r2SCAN+rVV10 predicts that wurtzite AlN:Hf with 6.25% cation-site substitution and 2.08% of cation sites vacant for charge compensation ((0001) film with ε_xx = ε_yy = 0% in the film plane, one Al₄₄Hf₃N₄₈ SQS supercell, all dipoles reversed together via the layered hexagonal structure) has a mean anion–cation relative displacement of 1.151 Å and a Z* of an anion averaged over its travel of -2.96 e.
r2SCAN+rVV10 gives Ca- and Nb-codoped o-HfO₂ (Pca2₁), Ca at 3.12% and Nb at 6.25% of the cation sublattice (zero external stress, single Hf₂₉Nb₂CaO₆₄ SQS cell, concerted ferroelectric switching via tetragonal geometry) a mean anion–cation relative displacement of 0.574 Å and a Z* of an anion averaged over its travel of -1.96 e.
r2SCAN+rVV10 gives La-doped polar orthorhombic HfO₂ (Pca2₁) with La on 6.25% of cation sites and charge-compensating vacancies on 1.56% of O sites ((111) layer under equibiaxial strain of +2%, one Hf₃₀La₂O₆₃ special quasi-random cell, domain-wall-free switching with interchange of spacer and polar sublayers) a mean anion–cation relative displacement of 0.446 Å and a Z* of an anion averaged over its travel of -1.94 e.
r2SCAN+rVV10 predicts that Sc-doped polar orthorhombic HfO₂ (Pca2₁) with Sc on 12.5% of cation sites and charge-compensating vacancies on 3.12% of O sites ((111) layer under equibiaxial strain of 0%, one Hf₂₈Sc₄O₆₂ special quasi-random cell, domain-wall-free switching with interchange of spacer and polar sublayers) has a mean anion–cation relative displacement of 0.492 Å and a Z* of an anion averaged over its travel of -1.95 e.
r2SCAN+rVV10 gives polar orthorhombic (Pca21) ZrO2 with Y on 3.12% of the cation sites and Cl on 1.56% of the anion sites (stress-free, one quasi-random Zr31YO63Cl cell, uniform polarization reversal through the tetragonal structure) a mean anion–cation relative displacement of 0.588 Å and a Z* of an anion averaged over its travel of -1.92 e.
r2SCAN+rVV10 gives wurtzite-type AlN with calcium substituted on 8.33% and titanium on 8.33% of the cation sites ((0001) film with ε_xx = ε_yy = 0% in the film plane, one Al₄₀Ca₄Ti₄N₄₈ SQS supercell, all dipoles reversed together via the layered hexagonal structure) a mean anion–cation relative displacement of 1.154 Å and a Z* of an anion averaged over its travel of -3.01 e.
r2SCAN+rVV10 predicts that polar orthorhombic (Pca21) Hf0.5Zr0.5O2 with Sn on 6.25% of the cation sites ((001) film at 0% biaxial strain, one quasi-random Hf15Zr15Sn2O64 cell, uniform polarization reversal with oxygen crossing the cation planes, through Pbcm) has a mean anion–cation relative displacement of 0.706 Å and a Z* of an anion averaged over its travel of -2.04 e.
r2SCAN+rVV10 gives polar orthorhombic (Pca21) ZrO2 with S on 3.12% of the anion sites (stress-free, Zr32O62S2 cell, uniform polarization reversal with the polar and spacer layers swapping roles) a mean anion–cation relative displacement of 0.599 Å and a Z* of an anion averaged over its travel of -1.97 e.